Within r²SCAN, substitutional Sn on the Ti site in B11 TiAg (1/16 substitution) is found to have a substitutional energy of -0.07 eV.

Pt substituting for Ti (site 3 of 4) in TiVO3 (P1) (1 in 8) was studied in HSE (remark: not the ground state; doubtful: it includes the strain energy of another functional's geometry), where its substitutional energy equals 7.20 eV.

Within r2SCAN+SOC, substitutional Y on the Sc site in ScRh3B4 (P63/m, #176) (1/4 substitution) (remark: doubtful: it includes the strain energy of another functional's geometry) is found to have a substitutional energy of 0.81 eV.

Substitutional Cd on the Zn site in Pt5PdZn2 (Pbam, #55) (1/8 substitution) was studied in PET-MAD-S 1.6 (machine-learned potential), where its substitutional energy equals 0.61 eV.

Within DFT-LDA, substitutional O on the N site (site 8 of 8) in ordered Sc0.125In0.375Ga0.5N (Pm, #6) (1/16 substitution) (remark: doubtful: it includes the strain energy of another functional's geometry) is found to have a substitutional energy of -1.34 eV.

Substitutional Au on the Si site in Co2HfSi2 (I4/mmm, #139) (1/10 substitution) was studied in HSE (remark: doubtful: it includes the strain energy of another functional's geometry), where its substitutional energy equals 3.07 eV.

Within PET-OMat-S (machine-learned potential), Ge substituting for Si in WMn2Si (P4/mmm) (1 in 8) is found to have a substitutional energy of 0.92 eV.

Within r²SCAN, substitutional Ni on the Al site (3-fold site) in RhAl3 (P63/mmc, #194) (1/24 substitution) (remark: doubtful) is found to have a substitutional energy of 0.12 eV.

Within r2SCAN+SOC, substitutional Ge on the Al site (site 3 of 5) in ZnGa3Al12 (P4/mmm, #123) (1/24 substitution) is found to have a substitutional energy of 0.68 eV.

Within GGA-PBEsol, substitutional Ga on the In site in Ni3InSn2 (P6/mmm, #191) (1/6 substitution) is found to have a substitutional energy of -0.06 eV.

Within MACE-MPA-0 (machine-learned potential), substitutional Hf on the Ti site (6-fold site) in Ti4Cu2O (Fd-3m, #227) (1/16 substitution) is found to have a substitutional energy of 0.28 eV.

Within r2SCAN+SOC, substitutional Ga on the Pb site (next to 3 S and 3 Se) in ordered PbS0.5Se0.25Te0.25 (R-3m, #166) (1/16 substitution) (remark: doubtful: this method may have relaxed the cell to another structure than the given one) is found to have a substitutional energy of 0.65 eV.